Compound	Space group	Case	Theory	Remark	Result
LaNdTe₃	Pnma	-	r2SCAN+rVV10	-	maximum directional lattice thermal conductivity at 300 K from the Boltzmann transport equation with r2SCAN 2.17 W/m·K
lead metastannate	R3̄	-	r2SCAN+rVV10	-	maximum directional lattice thermal conductivity at 300 K from the Boltzmann transport equation with r2SCAN 11.88 W/m·K
SrCu2GeS4	P3221	-	r2SCAN+rVV10	-	maximum directional lattice thermal conductivity at 300 K from the Boltzmann transport equation with r2SCAN 1.96 W/m·K
β-NaSn	-	-	r2SCAN	-	maximum directional lattice thermal conductivity at 300 K from the Boltzmann transport equation with r2SCAN 0.43 W/m·K
lithium aluminum selenide	Pna2₁	-	r2SCAN	-	maximum directional lattice thermal conductivity at 300 K from the Boltzmann transport equation with r2SCAN 9.78 W/m·K
FeSi-type ruthenium monosilicide	-	-	r2SCAN	-	maximum directional lattice thermal conductivity at 300 K from the Boltzmann transport equation with r2SCAN 15.94 W/m·K; κ_L(isotopically pure)/κ_L(natural) − 1 (r2SCAN, 300 K) 4.2 %
ordered Hg₀.₅Cd₀.₅O	C2/m	-	r2SCAN+rVV10	-	maximum directional lattice thermal conductivity at 300 K from the Boltzmann transport equation with r2SCAN 12.62 W/m·K
cadmium metagermanate ilmenite	-	-	r2SCAN	-	maximum directional lattice thermal conductivity at 300 K from the Boltzmann transport equation with r2SCAN 9.62 W/m·K
CdInSbTe	Pmn2₁	temperature: 300	r2SCAN	-	maximum directional lattice thermal conductivity at 300 K from the Boltzmann transport equation with r2SCAN 5.46 W/m·K; average lattice thermal conductivity κ_L at 300 K without isotope scattering (Boltzmann transport equation, r2SCAN) 5.07 W/m·K; proportion of heat-carrying phonon scattering due to four-phonon interactions in an r2SCAN BTE calculation at 300 K 19.8 %; mean free path above which phonons carry half of the heat at 300 K (Boltzmann transport, r²SCAN) 194.0 nm; lattice thermal conductivity κ_a at 300 K from r2SCAN BTE calculations 5.46 W/m·K; b-axis lattice thermal conductivity at 300 K from the Boltzmann transport equation with r2SCAN 4.52 W/m·K
CuCdAuSiTe₄	I4̄	-	r2SCAN+rVV10	-	maximum directional lattice thermal conductivity at 300 K from the Boltzmann transport equation with r2SCAN 0.56 W/m·K
Ag2Ga2TeSe3	C2	-	r2SCAN	-	maximum directional lattice thermal conductivity at 300 K from the Boltzmann transport equation with r2SCAN 0.90 W/m·K
BaZnO2	P3121	-	r2SCAN	-	maximum directional lattice thermal conductivity at 300 K from the Boltzmann transport equation with r2SCAN 3.17 W/m·K; κ_L(isotopically pure)/κ_L(natural) − 1 (r2SCAN, 300 K) 0.4 %
Y₃VO₆	Cmc2₁	temperature: 300	r2SCAN	without scattering by spins	maximum directional lattice thermal conductivity at 300 K from the Boltzmann transport equation with r2SCAN 5.97 W/m·K; average lattice thermal conductivity κ_L at 300 K without isotope scattering (Boltzmann transport equation, r2SCAN) 4.49 W/m·K; lattice thermal conductivity κ_a at 300 K from r2SCAN BTE calculations 4.29 W/m·K; b-axis lattice thermal conductivity at 300 K from the Boltzmann transport equation with r2SCAN 3.21 W/m·K; c-axis lattice thermal conductivity at 300 K from the Boltzmann transport equation with r2SCAN 5.97 W/m·K
YWN2	P-1	temperature: 300, grain: 20	r2SCAN+rVV10	-	maximum directional lattice thermal conductivity at 300 K from the Boltzmann transport equation with r2SCAN 17.40 W/m·K; average lattice thermal conductivity κ_L at 300 K without isotope scattering (Boltzmann transport equation, r2SCAN) 15.07 W/m·K; proportion of heat-carrying phonon scattering due to four-phonon interactions in an r2SCAN BTE calculation at 300 K 3.3 %; mean free path above which phonons carry half of the heat at 300 K (Boltzmann transport, r²SCAN) 47.7 nm; lattice thermal conductivity κ_a at 300 K from r2SCAN BTE calculations 17.36 W/m·K; b-axis lattice thermal conductivity at 300 K from the Boltzmann transport equation with r2SCAN 14.44 W/m·K
LaGeSbO₆	P312	-	r2SCAN	-	maximum directional lattice thermal conductivity at 300 K from the Boltzmann transport equation with r2SCAN 10.05 W/m·K
NdScI₃	C2/m	-	r2SCAN+rVV10	-	maximum directional lattice thermal conductivity at 300 K from the Boltzmann transport equation with r2SCAN 3.43 W/m·K
SrGeSe₂	Pmc2₁	-	r2SCAN	-	maximum directional lattice thermal conductivity at 300 K from the Boltzmann transport equation with r2SCAN 2.52 W/m·K
Sr₄ZrN₄	P1̄	-	r2SCAN	-	maximum directional lattice thermal conductivity at 300 K from the Boltzmann transport equation with r2SCAN 3.30 W/m·K
chalcopyrite BeSnP₂	-	-	r2SCAN+rVV10	-	maximum directional lattice thermal conductivity at 300 K from the Boltzmann transport equation with r2SCAN 36.59 W/m·K
Ca3Si3O8(OH)2	P-1	-	r2SCAN	-	maximum directional lattice thermal conductivity at 300 K from the Boltzmann transport equation with r2SCAN 4.07 W/m·K
chalcopyrite silver indium sulfide	I4̄2d	-	r2SCAN+rVV10	-	maximum directional lattice thermal conductivity at 300 K from the Boltzmann transport equation with r2SCAN 0.72 W/m·K
CaZnTeS	R3m	-	r2SCAN	-	maximum directional lattice thermal conductivity at 300 K from the Boltzmann transport equation with r2SCAN 5.00 W/m·K
rubidium germanide	I4₁/acd	-	r2SCAN	-	maximum directional lattice thermal conductivity at 300 K from the Boltzmann transport equation with r2SCAN 0.40 W/m·K
Sr₃MgGeN₄	Pnna	-	r2SCAN	-	maximum directional lattice thermal conductivity at 300 K from the Boltzmann transport equation with r2SCAN 4.06 W/m·K; κ_L(isotopically pure)/κ_L(natural) − 1 (r2SCAN, 300 K) 2.1 %